Rh5CuAl6 (space group Immm) by r²SCAN => shear modulus 85.0 GPa, Young's modulus 223 GPa, Poisson ratio 0.31, density 7.75 g/cm³, hydrostatic bulk modulus 199 GPa, universal anisotropy index 1.3
hexagonal titanium iron antimonide Ti6FeSb2 (space group P-62m, no. 189) by r²SCAN => shear modulus 56.8 GPa, Young's modulus 148 GPa, Poisson ratio 0.30, density 6.22 g/cm³, hydrostatic bulk modulus 123 GPa, universal anisotropy index 0.61
tetragonal LaCu2GeP (space group P4/nmm, no. 129) by r²SCAN => shear modulus 57.3 GPa, Young's modulus 146 GPa, Poisson ratio 0.28, density 7.13 g/cm³, hydrostatic bulk modulus 109 GPa, universal anisotropy index 0.06
trigonal SrSbAsO6 (space group P312, no. 149) by r²SCAN => shear modulus 56.1 GPa, Young's modulus 144 GPa, Poisson ratio 0.29, density 5.19 g/cm³, hydrostatic bulk modulus 102 GPa, universal anisotropy index 1.2
orthorhombic Sr2MgAsP (space group Cmc21, no. 36) by r2SCAN+rVV10 => shear modulus 29.0 GPa, Young's modulus 71.8 GPa, Poisson ratio 0.24, density 3.69 g/cm³, hydrostatic bulk modulus 44.9 GPa, universal anisotropy index 0.52
rhombohedral HgAsP (space group R3m, no. 160) by r2SCAN+rVV10 => shear modulus 15.3 GPa, Young's modulus 39.3 GPa, Poisson ratio 0.28, density 6.85 g/cm³, hydrostatic bulk modulus 24.5 GPa, universal anisotropy index 7.9
monoclinic ordered SnTe0.25Se0.5S0.25 (space group P2/m, no. 10) by r2SCAN+rVV10 => shear modulus 30.9 GPa, Young's modulus 77.8 GPa, Poisson ratio 0.26, density 6.00 g/cm³, hydrostatic bulk modulus 53.8 GPa, universal anisotropy index 2.4
monoclinic Co3Sn(PO4)4 (space group Pm, no. 6) by r2SCAN+U => shear modulus 50.7 GPa, Young's modulus 119 GPa, Poisson ratio 0.18, density 4.07 g/cm³, hydrostatic bulk modulus 60.9 GPa, universal anisotropy index 0.25
tetragonal Hf-Rh-Sn compound HfRh6Sn (space group P4/mmm, no. 123) by r²SCAN => shear modulus 107 GPa, Young's modulus 278 GPa, Poisson ratio 0.30, density 12.6 g/cm³, hydrostatic bulk modulus 231 GPa, universal anisotropy index 0.67
tetragonal strontium palladium tin germanide SrPdSn2Ge (space group I4mm, no. 107) by r²SCAN => shear modulus 27.3 GPa, Young's modulus 72.3 GPa, Poisson ratio 0.32, density 6.90 g/cm³, hydrostatic bulk modulus 68.3 GPa, universal anisotropy index 0.07
orthorhombic zirconium copper nitride Zr3CuN (space group Cmcm, no. 63) by r²SCAN => shear modulus 74.8 GPa, Young's modulus 193 GPa, Poisson ratio 0.29, density 7.04 g/cm³, hydrostatic bulk modulus 152 GPa, universal anisotropy index 0.15
orthorhombic V-Ni-Rh compound V2NiRh3 (space group Cmmm, no. 65) by r²SCAN => shear modulus 120 GPa, Young's modulus 310 GPa, Poisson ratio 0.29, density 10 g/cm³, hydrostatic bulk modulus 245 GPa, universal anisotropy index 0.53
Sr3InGaSi2 (space group Imm2) by r²SCAN => shear modulus 32.7 GPa, Young's modulus 78.9 GPa, Poisson ratio 0.21, density 4.19 g/cm³, hydrostatic bulk modulus 44.3 GPa, universal anisotropy index 0.16
tetragonal ordered Ta5Se0.5S1.5 (space group P4mm, no. 99) by r2SCAN+rVV10 => shear modulus 58.6 GPa, Young's modulus 149 GPa, Poisson ratio 0.27, density 13.5 g/cm³, hydrostatic bulk modulus 91.1 GPa, universal anisotropy index 1.6
orthorhombic SrB5O7F3 (space group Cmc21, no. 36) by r²SCAN => shear modulus 35.2 GPa, Young's modulus 81.3 GPa, Poisson ratio 0.16, density 2.94 g/cm³, hydrostatic bulk modulus 34.9 GPa, universal anisotropy index 4.9
Ca5Si2Sb (space group I4/mcm) by r²SCAN => shear modulus 34.1 GPa, Young's modulus 81.3 GPa, Poisson ratio 0.19, density 2.82 g/cm³, hydrostatic bulk modulus 43.3 GPa, universal anisotropy index 0.18